Calculated properties

cubic Ru7Co (Fm-3m, No. 225), -1.6% biaxial strain in the (001) plane by PET-OMat-S (machine-learned potential) -> total energy per atom referenced to zero strain 9.543 meV per atom, average in-plane stress (σxx + σyy)/2 (tensile > 0) -7.375 GPa
cubic TiRuRhAl (F-43m, No. 216), +2.4% biaxial strain in the (110) plane by MS0 -> total energy per atom referenced to zero strain 20.50 meV per atom, average in-plane stress (σxx + σyy)/2 (tensile > 0) 9.802 GPa
Rh5Ni2 (I4/mmm), at 4 GPa by GGA-PBEsol -> cell length a 2.646 Å, unit-cell edge length c 24.93 Å, density ρ 12.02 g cm⁻³, ⟨dNN⟩ 2.546 Å, minimum distance from Rh to its nearest neighbors 2.529 Å, d_max from Rh to its first coordination shell 2.663 Å
trigonal Ru2AgCu5 (P3m1, No. 156), -3% uniaxial strain along [0001] by PET-OMat-S (machine-learned potential) -> mean atomic volume 13 Å3/atom